the gas-phase reaction Fe(C4H6)(CO)3 → Fe(CO)3 + butadiene, C4H6: butadiene
functional: a collision-limit estimate on PBE0-D3(BJ)
remark: not checked against measurements
log10 of an upper bound on the high-pressure rate constant in s⁻¹ (200 °C): -3.6
log10 of an upper bound on the high-pressure rate constant in s⁻¹ (300 °C): 0.8
log10 of an upper bound on the high-pressure rate constant in s⁻¹ (400 °C): 3.8

gas-phase reaction SnCl3(OCH2CF3) → SnCl3 + OCH2CF3
functional: a collision-limit estimate on ωB97M-V//PBE0-D3(BJ)
remark: not checked against measurements
log10 of an upper bound on the high-pressure rate constant in s⁻¹ (200 °C): -13.8
log10 of an upper bound on the high-pressure rate constant in s⁻¹ (300 °C): -7.9
log10 of an upper bound on the high-pressure rate constant in s⁻¹ (400 °C): -3.7

the gas-phase reaction [InMe2(NH2)]2 → 2 InMe2(NH2)
functional: a collision-limit estimate on ωB97M(2)//PBE0-D3(BJ)
remark: not checked against measurements
log10 of an upper bound on the high-pressure rate constant in s⁻¹ (200 °C): -2.0
log10 of an upper bound on the high-pressure rate constant in s⁻¹ (300 °C): 2.0
log10 of an upper bound on the high-pressure rate constant in s⁻¹ (400 °C): 4.8

gas-phase reaction Hf(NEtMe)(OMe)3 → Hf(NEtMe)(OMe)2 + OMe
functional: a collision-limit estimate on CCSD(T)//PBE0-D3(BJ)
remark: not checked against measurements
log10 of an upper bound on the high-pressure rate constant in s⁻¹ (200 °C): -36.1
log10 of an upper bound on the high-pressure rate constant in s⁻¹ (300 °C): -26.4
log10 of an upper bound on the high-pressure rate constant in s⁻¹ (400 °C): -19.7

gas-phase reaction SiF3(SMe) → SiF3 + SMe
functional: a collision-limit estimate on CCSD(T)//PBE0-D3(BJ)
remark: not checked against measurements
log10 of an upper bound on the high-pressure rate constant in s⁻¹ (200 °C): -24.3
log10 of an upper bound on the high-pressure rate constant in s⁻¹ (300 °C): -16.8
log10 of an upper bound on the high-pressure rate constant in s⁻¹ (400 °C): -11.6

the gas-phase reaction [GaCl2(OtBu)]2 → 2 GaCl2(OtBu)
functional: a collision-limit estimate on CCSD(T)//PBE0-D3(BJ)
remark: not checked against measurements
log10 of an upper bound on the high-pressure rate constant in s⁻¹ (200 °C): -6.8
log10 of an upper bound on the high-pressure rate constant in s⁻¹ (300 °C): -1.9
log10 of an upper bound on the high-pressure rate constant in s⁻¹ (400 °C): 1.5

gas-phase reaction ZrEtCl3 → ZrCl3 + Et
functional: a collision-limit estimate on ωB97M-V//PBE0-D3(BJ)
remark: not checked against measurements
log10 of an upper bound on the high-pressure rate constant in s⁻¹ (200 °C): -11.2
log10 of an upper bound on the high-pressure rate constant in s⁻¹ (300 °C): -6.0
log10 of an upper bound on the high-pressure rate constant in s⁻¹ (400 °C): -2.3

gas-phase reaction Mo(OEt)4 → Mo(OEt)3 + OEt
functional: a collision-limit estimate on r²SCAN-D4//PBE0-D3(BJ)
remark: not checked against measurements
log10 of an upper bound on the high-pressure rate constant in s⁻¹ (200 °C): -14.5
log10 of an upper bound on the high-pressure rate constant in s⁻¹ (300 °C): -8.5
log10 of an upper bound on the high-pressure rate constant in s⁻¹ (400 °C): -4.3

gas-phase reaction GeMe2F2 → GeMe2F + F
functional: a collision-limit estimate on CCSD(T)//PBE0-D3(BJ)
remark: not checked against measurements
log10 of an upper bound on the high-pressure rate constant in s⁻¹ (200 °C): -44.2
log10 of an upper bound on the high-pressure rate constant in s⁻¹ (300 °C): -33.4
log10 of an upper bound on the high-pressure rate constant in s⁻¹ (400 °C): -25.8

the gas-phase reaction VI3 → VI2 + I
functional: a collision-limit estimate on ωB97M-V//PBE0-D3(BJ)
remark: not checked against measurements; unsure, as CCSD(T) disagrees
log10 of an upper bound on the high-pressure rate constant in s⁻¹ (200 °C): -3.0
log10 of an upper bound on the high-pressure rate constant in s⁻¹ (300 °C): 0.2
log10 of an upper bound on the high-pressure rate constant in s⁻¹ (400 °C): 2.5

gas-phase reaction YCl3(NCMe) → YCl3 + MeCN, NCMe: acetonitrile
functional: a collision-limit estimate on CCSD(T)//PBE0-D3(BJ)
remark: not checked against measurements
log10 of an upper bound on the high-pressure rate constant in s⁻¹ (200 °C): 2.2
log10 of an upper bound on the high-pressure rate constant in s⁻¹ (300 °C): 4.7
log10 of an upper bound on the high-pressure rate constant in s⁻¹ (400 °C): 6.5

gas-phase reaction CrCp2 → CrCp + Cp
functional: a collision-limit estimate on ωB97M-V//PBE0-D3(BJ)
remark: not checked against measurements; a ground state's spin is unsure
log10 of an upper bound on the high-pressure rate constant in s⁻¹ (200 °C): -20.8
log10 of an upper bound on the high-pressure rate constant in s⁻¹ (300 °C): -13.6
log10 of an upper bound on the high-pressure rate constant in s⁻¹ (400 °C): -8.6

gas-phase reaction TiCp(NH2)3 → TiCp(NH2)2 + NH2
functional: a collision-limit estimate on CCSD(T)//PBE0-D3(BJ)
remark: not checked against measurements
log10 of an upper bound on the high-pressure rate constant in s⁻¹ (200 °C): -16.2
log10 of an upper bound on the high-pressure rate constant in s⁻¹ (300 °C): -10.0
log10 of an upper bound on the high-pressure rate constant in s⁻¹ (400 °C): -5.7

the gas-phase reaction Ge(SiH3)4 → Ge(SiH3)3 + SiH3
functional: a collision-limit estimate on ωB97M-V//PBE0-D3(BJ)
remark: not checked against measurements
log10 of an upper bound on the high-pressure rate constant in s⁻¹ (200 °C): -12.8
log10 of an upper bound on the high-pressure rate constant in s⁻¹ (300 °C): -7.2
log10 of an upper bound on the high-pressure rate constant in s⁻¹ (400 °C): -3.3

gas-phase reaction BMe3(NHMe2) → BMe3 + HNMe2
functional: a collision-limit estimate on ωB97M-V//PBE0-D3(BJ)
remark: not checked against measurements; at the collision or kT/h limit
log10 of an upper bound on the high-pressure rate constant in s⁻¹ (400 °C): 13.1

gas-phase reaction Ti(C5Me5)Br3 → Ti(C5Me5)Br2 + Br
functional: a collision-limit estimate on PBE0-D3(BJ)
remark: not checked against measurements; the functionals disagree widely
log10 of an upper bound on the high-pressure rate constant in s⁻¹ (200 °C): -15.3
log10 of an upper bound on the high-pressure rate constant in s⁻¹ (300 °C): -9.7
log10 of an upper bound on the high-pressure rate constant in s⁻¹ (400 °C): -5.8

gas-phase reaction Pd(EtCp)2 → Pd(EtCp) + EtCp
functional: a collision-limit estimate on ωB97M(2)//PBE0-D3(BJ)
remark: not checked against measurements; a ground state's spin is unsure
log10 of an upper bound on the high-pressure rate constant in s⁻¹ (200 °C): -9.1
log10 of an upper bound on the high-pressure rate constant in s⁻¹ (300 °C): -3.9
log10 of an upper bound on the high-pressure rate constant in s⁻¹ (400 °C): -0.3

gas-phase reaction GeMe3(StBu) → GeMe3 + StBu
functional: a collision-limit estimate on ωB97M(2)//PBE0-D3(BJ)
remark: not checked against measurements
log10 of an upper bound on the high-pressure rate constant in s⁻¹ (200 °C): -17.5
log10 of an upper bound on the high-pressure rate constant in s⁻¹ (300 °C): -11.0
log10 of an upper bound on the high-pressure rate constant in s⁻¹ (400 °C): -6.5

gas-phase reaction InH2Et → InHEt + H
functional: a collision-limit estimate on CCSD(T)//PBE0-D3(BJ)
remark: not checked against measurements
log10 of an upper bound on the high-pressure rate constant in s⁻¹ (200 °C): -16.3
log10 of an upper bound on the high-pressure rate constant in s⁻¹ (300 °C): -10.5
log10 of an upper bound on the high-pressure rate constant in s⁻¹ (400 °C): -6.5

gas-phase reaction GaBr3(NH2Me) → GaBr3 + MeNH2
functional: a collision-limit estimate on ωB97M-V//PBE0-D3(BJ)
remark: not checked against measurements
log10 of an upper bound on the high-pressure rate constant in s⁻¹ (200 °C): 2.8
log10 of an upper bound on the high-pressure rate constant in s⁻¹ (300 °C): 5.5
log10 of an upper bound on the high-pressure rate constant in s⁻¹ (400 °C): 7.4

the gas-phase reaction GeMe3(NEt2) → GeMe3 + NEt2
functional: a collision-limit estimate on r²SCAN-D4//PBE0-D3(BJ)
remark: not checked against measurements
log10 of an upper bound on the high-pressure rate constant in s⁻¹ (200 °C): -11.2
log10 of an upper bound on the high-pressure rate constant in s⁻¹ (300 °C): -5.8
log10 of an upper bound on the high-pressure rate constant in s⁻¹ (400 °C): -2.1

gas-phase reaction Cr(CO)5(NMe3) → Cr(CO)4(NMe3) + CO
functional: a collision-limit estimate on PBE0-D3(BJ)
remark: not checked against measurements
log10 of an upper bound on the high-pressure rate constant in s⁻¹ (200 °C): 2.6
log10 of an upper bound on the high-pressure rate constant in s⁻¹ (300 °C): 5.5
log10 of an upper bound on the high-pressure rate constant in s⁻¹ (400 °C): 7.5

gas-phase reaction MoCl4(PMe3)2 → MoCl3(PMe3)2 + Cl
functional: a collision-limit estimate on r²SCAN-D4//PBE0-D3(BJ)
remark: not checked against measurements
log10 of an upper bound on the high-pressure rate constant in s⁻¹ (200 °C): -19.3
log10 of an upper bound on the high-pressure rate constant in s⁻¹ (300 °C): -13.0
log10 of an upper bound on the high-pressure rate constant in s⁻¹ (400 °C): -8.6

gas-phase reaction WOF4(PH3) → WOF4 + PH3
functional: a collision-limit estimate on CCSD(T)//PBE0-D3(BJ)
remark: not checked against measurements
log10 of an upper bound on the high-pressure rate constant in s⁻¹ (200 °C): 11.2
log10 of an upper bound on the high-pressure rate constant in s⁻¹ (300 °C): 12.0
log10 of an upper bound on the high-pressure rate constant in s⁻¹ (400 °C): 12.6

gas-phase reaction CuCl(py) → CuCl + pyridine, py: pyridine
functional: a collision-limit estimate on r²SCAN-D4//PBE0-D3(BJ)
remark: not checked against measurements
log10 of an upper bound on the high-pressure rate constant in s⁻¹ (200 °C): -5.7
log10 of an upper bound on the high-pressure rate constant in s⁻¹ (300 °C): -1.6
log10 of an upper bound on the high-pressure rate constant in s⁻¹ (400 °C): 1.3

gas-phase reaction B(hmds)3 → B(hmds)2 + hmds, hmds: bis(trimethylsilyl)amido
functional: a collision-limit estimate on ωB97M(2)//PBE0-D3(BJ)
remark: not checked against measurements
log10 of an upper bound on the high-pressure rate constant in s⁻¹ (200 °C): -23.7
log10 of an upper bound on the high-pressure rate constant in s⁻¹ (300 °C): -15.2
log10 of an upper bound on the high-pressure rate constant in s⁻¹ (400 °C): -9.2

gas-phase reaction Y(iPr)3 → Y(iPr)2 + iPr
functional: a collision-limit estimate on PBE0-D3(BJ)
remark: not checked against measurements
log10 of an upper bound on the high-pressure rate constant in s⁻¹ (200 °C): -6.6
log10 of an upper bound on the high-pressure rate constant in s⁻¹ (300 °C): -2.0
log10 of an upper bound on the high-pressure rate constant in s⁻¹ (400 °C): 1.2

gas-phase reaction ReCp(CO)2(N2) → ReCp(CO)2 + N2
functional: a collision-limit estimate on ωB97M(2)//PBE0-D3(BJ)
remark: not checked against measurements
log10 of an upper bound on the high-pressure rate constant in s⁻¹ (200 °C): 1.0
log10 of an upper bound on the high-pressure rate constant in s⁻¹ (300 °C): 3.9
log10 of an upper bound on the high-pressure rate constant in s⁻¹ (400 °C): 5.9

gas-phase reaction Mg(OH)2 → Mg(OH) + OH
functional: a collision-limit estimate on PBE0-D3(BJ)
remark: not checked against measurements
log10 of an upper bound on the high-pressure rate constant in s⁻¹ (200 °C): -30.2
log10 of an upper bound on the high-pressure rate constant in s⁻¹ (300 °C): -22.0
log10 of an upper bound on the high-pressure rate constant in s⁻¹ (400 °C): -16.2

gas-phase reaction Ni(CO)3(OH2) → Ni(CO)3 + H2O
functional: a collision-limit estimate on CCSD(T)//PBE0-D3(BJ)
remark: not checked against measurements; at the collision or kT/h limit
log10 of an upper bound on the high-pressure rate constant in s⁻¹ (200 °C): 13.0
log10 of an upper bound on the high-pressure rate constant in s⁻¹ (300 °C): 13.1
log10 of an upper bound on the high-pressure rate constant in s⁻¹ (400 °C): 13.1

the gas-phase reaction GaH2Et → GaHEt + H
functional: a collision-limit estimate on r²SCAN-D4//PBE0-D3(BJ)
remark: not checked against measurements
log10 of an upper bound on the high-pressure rate constant in s⁻¹ (200 °C): -19.3
log10 of an upper bound on the high-pressure rate constant in s⁻¹ (300 °C): -13.0
log10 of an upper bound on the high-pressure rate constant in s⁻¹ (400 °C): -8.5

gas-phase reaction Si(NMe2)3(acac) → Si(NMe2)3 + acac, acac: acetylacetonato
functional: a collision-limit estimate on r²SCAN-D4//PBE0-D3(BJ)
remark: not checked against measurements
log10 of an upper bound on the high-pressure rate constant in s⁻¹ (200 °C): -22.4
log10 of an upper bound on the high-pressure rate constant in s⁻¹ (300 °C): -14.8
log10 of an upper bound on the high-pressure rate constant in s⁻¹ (400 °C): -9.4